Computed values

crystal & space group & system & functional & remark & result \\
\hline
lithium cadmium nitride (Li₄CdN₂) & #12 & biaxial ε_∥ = +2.4%, (0001) plane & MN15-L & - & median optical transition energy 3.923 eV \\
AgO₈P₃ & #12 & - & r2SCAN meta-GGA & - & median optical transition energy 12.67 eV \\
bismuth aluminum fluoride (BiAlF₆) & #148 & - & r2SCAN meta-GGA & - & median optical transition energy 9.871 eV \\
Mg₄SSe₂Te & #5 & - & BLYP & - & median optical transition energy 5.735 eV; relative energy E_rel (reference: I4̄2m ordering) 5.205 meV per atom \\
cesium rubidium lanthanum oxide (CsRbLa₂O₄) & #187 & ε_[11̄00] = -3%, uniaxial & DFT (PBEsol) & - & median optical transition energy 8.348 eV; energy relative to the unstrained structure 7.318 meV per atom; tension-positive uniaxial stress -3.822 GPa \\
As₄CaO₈Sr & #8 & - & SCAN+rVV10 & - & median optical transition energy 8.014 eV \\
strontium zinc fluoride (Sr₂ZnF₆) & #139 & - & r2SCAN meta-GGA & - & median optical transition energy 14.24 eV \\
As₄GeS₈ & #216 & under 1.5 GPa pressure & r2SCAN meta-GGA & - & median optical transition energy 3.850 eV \\
N & #20 & under 1 GPa pressure & r2SCAN+D4 & - & median optical transition energy 11.97 eV \\
CdPb3SSe3 & Immm & Imm2 order with 42% unlike pairs & HSE06 hybrid DFT & - & median optical transition energy 3.330 eV \\
cubic LaAlO3 & Pm-3m & - & HLE17 & - & median optical transition energy 8.718 eV \\
BiNa₂S₂ScSe₂ & #10 & - & HSE06+BSE & - & median optical transition energy 4.363 eV \\
S₅SeTiZr₂ & #8 & biaxial ε_∥ = -1.5%, (001) plane & rev-vdW-DF2 & - & median optical transition energy 2.300 eV; energy relative to the unstrained structure 2.910 meV per atom; mean in-plane stress σ_∥ (positive = tensile) -1.352 GPa \\
α-CO & - & ε_[001] = -3.6%, uniaxial & HSE06+D3 & - & median optical transition energy 12.60 eV; energy relative to the unstrained structure 0.297 meV per atom; tension-positive uniaxial stress 0.000 GPa \\
rubidium iridium hydride (Rb₃IrH₆) & #225 & under 3 GPa pressure & r2SCAN meta-GGA & - & median optical transition energy 8.036 eV \\
Al₂GeS & #122 & - & mBJ & - & median optical transition energy 4.438 eV \\
CO₂ & #166 & under 1 GPa pressure & DD-PBE0 & doubtful: the result may have an error that comes from the set-up or the analysis & median optical transition energy 16.30 eV \\
Ge₃SrTe₄ & #6 & in the BaGe₃Te₄ lattice & r2SCAN meta-GGA & - & median optical transition energy 2.878 eV \\
copper niobium oxide (CuNbO₃) & #148 & - & r2SCAN meta-GGA & - & median optical transition energy 2.519 eV \\
aluminum bismuth telluride (AlBiTe) & #62 & - & mBEEF & - & median optical transition energy 3.588 eV \\
high-temperature BaO₃Si & - & biaxial ε_∥ = +2.4%, (001) plane & rSCAN & - & median optical transition energy 11.76 eV \\
N₉Sb & #148 & - & rev-vdW-DF2 & - & median optical transition energy 5.141 eV \\
HgWF6 & R-3 & - & HSE06+BSE & - & median optical transition energy 4.485 eV \\
sodium gallium telluride (NaGaTe₂) & #115 & - & HSE06+BSE & - & median optical transition energy 4.049 eV \\